We ran r²SCAN on Zr4RuN4 in I4/m, #87 and found that its heat of formation is -1.51 eV/atom.
When CrMo3C2N2 in P3m1, #156 is calculated with HSE06, the heat of formation is -0.10 eV/atom.
We ran N12 on ZrMo3S7Te in P3m1, #156 (remark: doubtful: it includes the strain energy of another functional's geometry) and found that its heat of formation is -0.83 eV/atom.
When HfTa2VS8 in P2/m, #10 is calculated with vdW-DF2 (remark: doubtful: it includes the strain energy of another functional's geometry), the heat of formation is -1.22 eV/atom.
When RuAuCd2In2 in P4/mmm is calculated with MACE-MPA-0 (machine-learned potential), the heat of formation is 0.03 eV/atom.
We ran HSE06 on Nb3W in Immm, #71 and found that its heat of formation is -0.02 eV/atom.
When H2GaCl5 in P1, #1 is calculated with PBEsol+D3(BJ) (remark: doubtful: it includes the strain energy of another functional's geometry), the heat of formation is -0.89 eV/atom.
We ran PBEsol on Cd5SSe3Te in I4mm, #107 and found that its heat of formation is -0.41 eV/atom.
We ran LDA on Pt5Al6 in Immm, #71 and found that its heat of formation is -0.93 eV/atom.
When La3Fe2Sn7 in Cmmm is calculated with SevenNet-l3i5 (machine-learned potential), the heat of formation is -0.50 eV/atom.
We ran HSE06 on Nb2MoSe4Te2 in P-6m2 (remark: doubtful: it includes the strain energy of another functional's geometry) and found that its heat of formation is -0.76 eV/atom.
When Hf2TaNbCr8 in P-4m2, #115 is calculated with PBEsol, the heat of formation is -0.11 eV/atom.